compound, symmetry, system, method, remark, calculated bandgap energy [eV], experiment
S3Se5W4, Pm, -, HSE06@PBE, -, 1.4, -
AgCoCuNi, Pmm2, -, HSE12s, -, 0.0, -
BCdMg2N3, P63/mmc, constrained to the Mg2ZnBN3 lattice, HSE06 hybrid DFT, -, 0.5, -
C3H6N8O, P21/c, -, rVV10, -, 3.1, -
MnS, P63mc, -, HSE06 hybrid DFT, not the ground state, 2.2, -
Cu2MgS3SeSn, Cc, -, SOGGA11, -, 0.0, -
germanium carbide (GeC), P3m1, -, HSE06 hybrid DFT, -, 2.7, -
H8N2S2Sn4, C2/c, under biaxial strain of +2% in the (001) plane, rVV10, -, 1.1, -
In3Y4BN8, P3m1, at 2.5 GPa, PBE0, -, 1.8, -
fluorite titanium dioxide, -, -, HSE06 hybrid DFT, -, 2.6, TiO2 (phase not stated): band gap 3.03 eV (300 K)
Pb2ZrO2Se2, I4/mmm, +1% uniaxial strain along [110], HSE06 hybrid DFT, -, 1.8, -
GeSi2Sn, P2/m, under biaxial strain of +1.5% in the (010) plane, r2SCAN meta-GGA, -, 0.0, -
MgO4Y2, Cmce, -, vdW-DF2, -, 3.9, -
AlFe6Ge, P-6m2, "AFM, alternating (0001) planes", HSE06 hybrid DFT, -, 0.0, -
IrLa2O5, I4/m, at a pressure of 7.5 GPa, r2SCAN meta-GGA, -, 0.0, -
Ir4LiMgSn4, Pmm2, under biaxial strain of -1.5% in the (001) plane, mTASK, -, 0.0, -
SbOBr3, C2/m, -, HSE06+D3(BJ), -, 1.6, -
AgPSe, Pnma, under biaxial strain of +0.8% in the (001) plane, MVS, -, 0.0, -
Co3PdPt2, Amm2, "AFM, alternating (010) planes", vdW-DF2, -, 0.0, -
C30H18, C2/c, -, AK13, -, 1.5, -
PdNi7Si8, Cm, -1% biaxial strain in the (010) plane, DFT (PBEsol), -, 0.0, -
Bi3BrO4, P4/mmm, -, HSE06 hybrid DFT, -, 2.1, -
BiSbW, I4/mmm, uniaxial strain ε = +1.6% along [001], r2SCAN+rVV10, -, 0.0, -
Hg7Se6Te, R3m, -, r2SCAN meta-GGA, -, 0.0, -